Simulation summary

With HSE06 hybrid DFT, we obtain for a neutral Te antisite on the Sb site (Te<sub>Sb</sub>) (next to 6 Te) in a sheet of ordered BiSbSe<sub>0.5</sub>Te<sub>2.5</sub> (20-atom cell) (remark: doubtful) a net spin moment of the cell of 0.000 μB and a largest spin moment on one atom of 0.000 μB.
Calculations on a Sb substitutional on Pb (Sb<sub>Pb</sub>) in cotunnite (PbCl<sub>2</sub>) in Pnma (25% Sb) with RPBE (remark: doubtful) yield a net spin moment of the cell of 0.199 μB and a largest spin moment on one atom of 0.077 μB.
With r2SCAN meta-GGA, we obtain for V substituting for Si (site 2 of 2) in kyanite (Al2SiO5) in P-1 (1 in 4) a net spin moment of the cell of 0.999 μB and a largest spin moment on one atom of 0.943 μB.
With DFT (PBE), we obtain for a Ta substitutional on Zr (Ta<sub>Zr</sub>) in Zr<sub>3</sub>Mg<sub>2</sub>O<sub>8</sub> in P6<sub>3</sub>mc (1 in 6) a net spin moment of the cell of 0.998 μB and a largest spin moment on one atom of 0.411 μB.
Calculations on the neutral In vacancy (V<sub>In</sub>) (6-fold site) in inverse spinel In<sub>2</sub>CdO<sub>4</sub> in Imma (28-atom cell) with DFT (PBEsol) yield a net spin moment of the cell of 3 μB and a largest spin moment on one atom of 0.273 μB.
With r2SCAN meta-GGA, we obtain for a Zn substitutional on Al (Zn<sub>Al</sub>) in ordered Ga<sub>0.6</sub>Al<sub>0.4</sub>N in I-4m2 (10% Zn) a net spin moment of the cell of 0.966 μB and a largest spin moment on one atom of 0.104 μB.
With DFT-LDA, we obtain for a P substitutional on Se (P<sub>Se</sub>) (site 1 of 2) in ordered CdS<sub>0.6</sub>Se<sub>0.4</sub> in Cm (1 in 6) (remark: doubtful: the moment doesn't fit the electron count, so bands are partly filled on this k-mesh) a net spin moment of the cell of 0.556 μB and a largest spin moment on one atom of 0.207 μB.
With WC, we obtain for the neutral Cd vacancy (V<sub>Cd</sub>) in a sheet of CdCl<sub>2</sub> (36-atom cell) a net spin moment of the cell of 2 μB and a largest spin moment on one atom of 0.249 μB.